First-principles data

crystal & space group & functional & remark & energy relative to the composition-weighted average of InSe and GaSe in their I4/mcm forms [meV/atom] \\
\hline
InGaSe$_{2}$ & P4/nbm, #125 & PBEsol & doubtful: the cell and its end members may not have kept one structure & 18.78 \\